Computed values

We ran ωB97M-V//ωB97X-D3(BJ) on the gas-phase dissociative electron attachment e⁻ + InCl3(NHMe2) → InCl2(NHMe2) + Cl⁻ (remark: not checked against measurements) and found that its E_th (thermochemical, 0 K) is 0.51 eV. When the reaction NH2* → NH* + H* on Ir(111) precovered with 5.8 NH per nm² (1.03 nm² cell) is calculated with RPBE//rev-vdW-DF2 (remark: not checked against measurements), the ΔE_rxn (species adsorbed separately) is 0.13 eV. When a Zn atom (bonded to 5 O; 2.55 Å from the defect) at interstitial H (charge +1; as a hydroxyl; nearest metals Ga at 2.4 Å, Zn at 2.5 Å, Zn at 2.5 Å, Ga at 2.7 Å and Ga at 2.8 Å) in a-GaZnO (Ga:Zn = 2:1) is calculated with LAK on r2SCAN geometries (remark: such values missed their lab check; a learned potential made the glass), the ⁶⁷Zn NMR quadrupolar coupling parameter C_Q is -27.0 MHz. When SnO2 (tetragonal, P42/mnm) with 4.17% P occupancy of the Sn site (1.1×10²¹ cm⁻³) (neutral dopants in a periodic supercell, undoped r2SCAN lattice parameters, without SOC) is calculated with LAK on r2SCAN geometries (remark: not checked against measurements), the impurity potential seen by electrons 1.50 eV from E_C at a crystal momentum transfer of 0.65 Å⁻¹ (rms matrix element × V_cell) is 6 eV Å³. We ran r2SCAN on r2SCAN+rVV10 geometries on intact adsorbed TiCl4 on amorphous Al2O3 surface at a coverage of 7.2 OH per nm² (areal coverage of 0.90 per square nanometer) (remark: one small patch, and a learned potential made the glass; the surface is metastable, as it has a lower form) and found that its vacuum level (VL) shift due to the adsorbate, referenced to the adsorbate-free surface is 0.71 eV. We ran r2SCAN+rVV10 on a C atom (in C4H12NOSi; bonded to 3 H and Si) of the adsorbed product of the step O-SiMe2(NMe2)* + N2O → O-SiMe(NMe2)(OMe)* + N2 (earlier: SiMe2(NMe2)2 binds at O-H and loses NMe2 as HNMe2) on α-cristobalite SiO2(101) with 4.9 single silanols per nm² (coverage 0.61 per nm²) (remark: the product may have lower forms) and found that its bonded C–H distance is 1.09 angstrom, its bonded C–Si distance is 1.85 angstrom and its Δz above the uppermost heavy atom of the adsorbate-free surface is 2.8 angstrom. When silicon nitride Si-N scission by OH⁻ with N(CH3)4⁺ (aqueous, cluster model SiF3-N(SiH3)2) (with 3 extra water molecules treated explicitly, 1 mol L⁻¹ preassembled etchant, via an associative pathway) is calculated with PBE0-D3(BJ)/SMD//B3LYP-D4 (remark: this method missed its lab check; the change with temperature is unreliable; ωB97M-V's Si-N barriers are far below those from measured etch rates), the log₁₀(k_TST/s⁻¹) per bond (80 °C, [preassociated etchant] = 1 M) is 1.4. When a single Ti adatom on graphene is calculated with GGA-PBEsol (remark: the same calculation in r2SCAN+rVV10 missed its lab check on barriers), the hopping barrier along the easiest diffusion direction is 0.631 eV.